{"formula": "Ag6Au2Zn", "sg": "C2/m", "xc": "DFT (r2SCAN)", "theoretical band gap with spin-orbit coupling [eV]": 0.00}
{"formula": "MoMn2P12", "sg": "#15", "xc": "DFT (r2SCAN)", "mean Bader basin volume (Mo) [Å³]": 14.1, "mean Bader basin volume (Mn) [Å³]": 9.6, "mean Bader basin volume (P) [Å³]": 15.3}
{"formula": "PdIrTe6", "sg": "#148", "xc": "r²SCAN+rVV10", "absorption of a small sphere in water (400 to 700 nm) [μm²/μm³]": 13, "absorption of a small sphere in water (700 to 1350 nm) [μm²/μm³]": 3.3}
{"formula": "Ta3Te4", "sg": "C2/m", "xc": "DFT (r2SCAN)", "plasma frequency [eV]": 2.22, "rms Fermi velocity [×10⁵ m/s]": 3.14, "resistivity times mean free path [×10⁻¹⁶ Ω m²]": 33.2, "lowest plasma frequency [eV]": 1.83, "highest plasma frequency [eV]": 2.58, "resistivity times mean free path along best axis [×10⁻¹⁶ Ω m²]": 25.6}